## HfZrRuPtSb2 [Pmm2, No. 25]
Meep, on r2SCAN with the gap of HSE06 results
wire-grid polarisation extinction ratio for 365 nm light: 51.7 dB
TM transmittance of the wire-grid polarizer at 365 nm: 56 %